compound, symmetry, theory, ρ × λ (worst axis) [×10⁻¹⁶ Ω m²], spin polarization of the current [%]
HfFe3P2, C2/m, DFT (r2SCAN), 56.1, -30